DFT results

We ran HISS on ScAgGa in P-6m2 (+1.5% uniaxial strain along [1-100]) (remark: without LO-TO splitting) and found that its highest Γ-point phonon frequency is 215 cm^-1.

When AlInO4Zn in Imma, No. 74 is calculated with GGA-PBEsol, the mean atomic volume is 11.1 Å³ per atom.

When Al4As4InP in Imm2, No. 44 is calculated with MACE-MPA-0 (machine-learned potential) (remark: without LO-TO splitting), the highest Γ-point phonon frequency is 394 cm^-1.

When AlInNi8Sc2 in Immm, No. 71 is calculated with optB86b-vdW, the DOS within ~0.4 eV of EF is 0.754 states/eV per atom.